| Compound | Method | Remark | Calculated Tauc gap [eV] | Refractive index at 633 nm |
|---|---|---|---|---|
| amorphous Si72Y28 oxide | r²SCAN with HSE06's shift | a learned potential made the glass | 6.70 | 1.628 |
| amorphous TiO2-Nb2O5-SiO2 (16.5 mol% SiO2 and 9.9 mol% Nb2O5, balance TiO2) | r²SCAN with HSE06's shift | a learned potential made the glass | 4.11 | 2.225 |